Simulation summary

formula  space group  system  method  remark  result
MgZnGeO4  Imma  -  HSE06@PBE  -  calculated energy band gap 3.7 eV
GaAl3P3As  Pmm2  Al_P[0] (site 3 of 3), 32-atom supercell  GGA-PBE  doubtful: the moment doesn't fit the electron count, so bands are partly filled on this k-mesh  calculated widest band gap in the vicinity of the Fermi level 0.280 eV; calculated occupied-unoccupied gap 0.000 eV